First-principles data

formula	space group	case	theory	mean density of states in a window of roughly ±0.4 eV centred on EF [states/eV per atom]
hexagonal La5Pb3Sb	P63/mcm	neutral La monovacancy (V_La) (7-fold site), supercell of 36 atoms	PBEsol	0.907
Pt9Zn2Sn	P4/mmm	Au substituting for Pt (site 1 of 4), 1 in 18	r²SCAN+rVV10	0.611